Computed values

LaCu₂AlS₄ in I222
functional: r2SCAN
number of 5d electrons per lanthanum atom in filled states: 1.7
number of 4f electrons per lanthanum atom in filled states: 0.2
normalized first moment of the occupied La 4f projected density of states about the VBM: -3.26 eV
number of 3d electrons per copper atom in filled states: 9.7
normalized first moment of the occupied Cu 3d projected density of states about the VBM: -2.79 eV
number of 3p electrons per aluminum atom in filled states: 1.6

CrUS₃ in Pnma
functional: r2SCAN
number of 3d electrons per chromium atom in filled states: 4.7
Cr 3d-band center vs. E_F (occupied states): -2.80 eV
number of 6d electrons per uranium atom in filled states: 2.2
number of 5f electrons per uranium atom in filled states: 3.0
U 5f-band center vs. E_F (occupied states): -0.91 eV
number of 3p electrons per sulfur atom in filled states: 4.6

La₄GaSn₃ in Pmm2
functional: r2SCAN
number of 4p electrons per gallium atom in filled states: 2.2
Ga 4p-band center vs. E_F (occupied states): -1.61 eV
number of 5s electrons per tin atom in filled states: 1.3
Sn 5s-band center vs. E_F (occupied states): -7.35 eV
number of 5p electrons per tin atom in filled states: 2.8
Sn 5p-band center vs. E_F (occupied states): -2.10 eV

LuSF in R3̄m
functional: r2SCAN
number of 5d electrons per lutetium atom in filled states: 1.5
normalized first moment of the occupied Lu 5d projected density of states about the VBM: -4.08 eV
number of 4f electrons per lutetium atom in filled states: 14
normalized first moment of the occupied Lu 4f projected density of states about the VBM: -3.74 eV
number of 3p electrons per sulfur atom in filled states: 4.8
normalized first moment of the occupied S 3p projected density of states about the VBM: -1.87 eV

Y2ScZn3 in P-3m1
functional: r2SCAN
number of 4d electrons per yttrium atom in filled states: 2.7
Y 4d-band center vs. E_F (occupied states): -1.78 eV
number of 3d electrons per scandium atom in filled states: 1.9
Sc 3d-band center vs. E_F (occupied states): -1.44 eV
number of 3d electrons per zinc atom in filled states: 9.9
Zn 3d-band center vs. E_F (occupied states): -7.20 eV

CaMg₂AsN in P4/mmm
functional: r2SCAN
number of 4s electrons per arsenic atom in filled states: 1.8
normalized first moment of the occupied As 4s projected density of states about the VBM: -10.09 eV
number of 4p electrons per arsenic atom in filled states: 4.9
normalized first moment of the occupied As 4p projected density of states about the VBM: -1.91 eV
number of 2p electrons per nitrogen atom in filled states: 5.0
normalized first moment of the occupied N 2p projected density of states about the VBM: -2.75 eV

Rh₄IrIn₅ in P4/mmm
functional: r2SCAN
number of 5p electrons per indium atom in filled states: 2.0
In 5p-band center vs. E_F (occupied states): -4.30 eV

OsSi in Pm-3m
functional: r2SCAN
number of 5d electrons per osmium atom in filled states: 7.3
Os 5d-band center vs. E_F (occupied states): -3.92 eV
number of 3p electrons per silicon atom in filled states: 2.6
Si 3p-band center vs. E_F (occupied states): -6.08 eV

Rb₂LaHgF₈ in P1̄
functional: r2SCAN
number of 4p electrons per rubidium atom in filled states: 6.0
normalized first moment of the occupied Rb 4p projected density of states about the VBM: -7.06 eV
number of 5d electrons per lanthanum atom in filled states: 0.9
normalized first moment of the occupied La 5d projected density of states about the VBM: -2.03 eV
number of 4f electrons per lanthanum atom in filled states: 0.2
normalized first moment of the occupied La 4f projected density of states about the VBM: -1.11 eV

Tl2BaTa2O7 in I4/mmm
functional: r2SCAN
number of 6s electrons per thallium atom in filled states: 1.8
normalized first moment of the occupied Tl 6s projected density of states about the VBM: -3.29 eV
number of 6p electrons per thallium atom in filled states: 0.6
normalized first moment of the occupied Tl 6p projected density of states about the VBM: -3.30 eV
number of 5p electrons per barium atom in filled states: 5.9
normalized first moment of the occupied Ba 5p projected density of states about the VBM: -10.40 eV

MgGaF₅ in P2₁2₁2₁
functional: r2SCAN
number of 4s electrons per gallium atom in filled states: 0.4
normalized first moment of the occupied Ga 4s projected density of states about the VBM: -5.08 eV
number of 4p electrons per gallium atom in filled states: 0.6
normalized first moment of the occupied Ga 4p projected density of states about the VBM: -3.02 eV
number of 2p electrons per fluorine atom in filled states: 5.7
normalized first moment of the occupied F 2p projected density of states about the VBM: -1.59 eV

Ba₂Sr₂Bi₂S in I4/mmm
functional: r2SCAN+rVV10
number of 3p electrons per sulfur atom in filled states: 5.4
normalized first moment of the occupied S 3p projected density of states about the VBM: -3.51 eV

C₂₄H₄₄N₂O₄ in P1̄
functional: r2SCAN+rVV10
number of 2p electrons per nitrogen atom in filled states: 3.6
normalized first moment of the occupied N 2p projected density of states about the VBM: -4.12 eV

Rb₄MnAs₂S₈ in P1̄
functional: r2SCAN+rVV10
number of 4p electrons per arsenic atom in filled states: 2.8
number of 3p electrons per sulfur atom in filled states: 4.8
normalized first moment of the occupied S 3p projected density of states about the VBM: -2.32 eV

La2Bi2O7 in P21
functional: r2SCAN
number of 5d electrons per lanthanum atom in filled states: 1.1
normalized first moment of the occupied La 5d projected density of states about the VBM: -3.22 eV
number of 4f electrons per lanthanum atom in filled states: 0.2
normalized first moment of the occupied La 4f projected density of states about the VBM: -2.36 eV
number of 6s electrons per bismuth atom in filled states: 1.4
normalized first moment of the occupied Bi 6s projected density of states about the VBM: -8.96 eV

La₂RhSi in Amm2
functional: r2SCAN
number of 5d electrons per lanthanum atom in filled states: 2.1
La 5d-band center vs. E_F (occupied states): -1.94 eV
number of 4f electrons per lanthanum atom in filled states: 0.2
La 4f-band center vs. E_F (occupied states): -1.50 eV
number of 4d electrons per rhodium atom in filled states: 8.4
Rh 4d-band center vs. E_F (occupied states): -2.48 eV